{"compound": "O vacancy with Mg in place of Hf beside it near the interface of monoclinic HfO2(001) on amorphous SiO2", "system": "0.2 Å into the monoclinic HfO2 from interface 1", "method": "DFT (r2SCAN)", "remark": "one site in one model; shallow levels aren't counted; the defect moves or rebonds away from this site; a nearby site is lower; a lower state of another sort isn't counted", "most stable charge state for E_F at the valence band maximum of monoclinic HfO2 [e]": 2, "most stable charge state with the Fermi level at the conduction-band minimum of monoclinic HfO2 [e]": -2}